Computed values

Pca2₁ HfO2 with 6.25% Cd on cation sites, compensated by vacancies on 3.12% of O sites (stress-free, one quasi-random Hf30Cd2O62 cell, uniform polarization reversal through the tetragonal structure) was studied in LDA (remark: the same calculation in r2SCAN+rVV10 missed its lab check; the tetragonal structure is distorted; real films switch at far lower fields), where its intrinsic coercive field from the path's steepest slope (forward) equals 16.4 MV/cm and its intrinsic coercive field from the path's steepest slope (backward) equals 12.3 MV/cm.